Computed values

transition-state theory on r2SCAN+rVV10 gives the reaction [C4H9S]* + Hf(NMe2)4 → NMe2* + [C4H9S]Hf(NMe2)3 (Hf(NMe2)4 = tetrakis(dimethylamido)hafnium) at a full inhibitor layer of butanethiol (bound by BuSH → C4H9S* + ½ H2; 6.1 per nm²), less one molecule per cell, on bare W(110) (1.48 nm² cell, gas at 10 Pa) (remark: not checked against measurements; from a constrained structure, not a true saddle; the reference layer relaxed to a lower form; with estimated vibrations) a log10 A (s⁻¹), reaction from the adsorbed state, 250 °C of 8.5 and a log10 of the forward rate constant from the adsorbed state (s⁻¹) at 250 °C of -40.2.